biaxially strained Cl-covered Si(001)-(2×1), ε = −1.5%, reaction H2(g) + Cl* → H* + HCl(g) (exchange with a surface group; the two bonds swap partners) at a surface Si atom, in-plane supercell area 2.29 nm² | transition-state theory on ωB97M-V//r²SCAN+rVV10 (remark: not checked against measurements) | log10 of the rate of crossing the barrier in s⁻¹ (from the gas at 1 Torr, per free site, 400 °C) -11.8 | log10 of the rate of crossing the barrier in s⁻¹ (from the gas at 1 Torr, per free site, 600 °C) -8.1 | log10 of the rate of crossing the barrier in s⁻¹ (from the gas at 1 Torr, per free site, 800 °C) -5.8 | log10 of the rate of crossing the barrier in s⁻¹ (from the gas at 1 Torr, per free site, 1000 °C) -4.2
amorphous SiO2 with 1.4 free OH per nm², etch step (*O)3Si(OH) + HF(g) → (*O)2SiF(OH) + *OH (HF breaking the Si-O back bond, with a neighbouring group of the surface as the proton's relay), at the Si that starts bonded to O at 1.62, O at 1.63, O at 1.65 and O at 1.66 Å, whose 1.63 Å bond breaks, 1.45 nm² cell | transition-state theory on r²SCAN+rVV10 (remark: this method missed its lab check on barriers; one patch of a glass that a learned potential made; one site of one small amorphous model; other bonds change too; the surface is metastable, as it has a lower form) | log10 of the rate of crossing the barrier in s⁻¹ (from the gas at 1 Torr, per free site, 25 °C) -13.2 | log10 of the rate of crossing the barrier in s⁻¹ (from the gas at 1 Torr, per free site, 250 °C) -6.6 | log10 of the rate of crossing the barrier in s⁻¹ (from the gas at 1 Torr, per free site, 600 °C) -3.1 | log10 of the rate constant of crossing the barrier in s⁻¹ (from the adsorbed state, 25 °C) -10.2 | log10 of the rate constant of crossing the barrier in s⁻¹ (from the adsorbed state, 250 °C) -0.7 | log10 of the rate constant of crossing the barrier in s⁻¹ (from the adsorbed state, 600 °C) 4.3